Calculated properties

Within HSE06, the neutral O vacancy (VO) in SrMnAsO6 (space group P312, No. 149) (calculated in a cell of 27 atoms) is found to have a DOS within ~0.4 eV of E_F of 0.000 states/eV per atom, a M_tot per cell of 8 μB and a largest local spin magnetic moment μ_spin of 2.719 μB.